DFT results

r2SCAN+rVV10 gives monoclinic Ba₃Sn₂As₄ (#14) a bulk modulus B of 40 GPa.
r2SCAN predicts that RhAgZn2 (P4/mmm) has an imaginary part of the dielectric constant due to interband transitions at 3 eV of 7.1 and an imaginary part of the dielectric constant due to interband transitions at 5 eV of 6.2.